Computed values

When Ta2TiC3 (P-3m1) (-1.5% biaxial strain in the (11-20) plane) is calculated with PBE, the E(ε) − E(0) is 9.985 meV per atom and the average of the two in-plane principal stresses (tension taken as positive) is -9.987 GPa.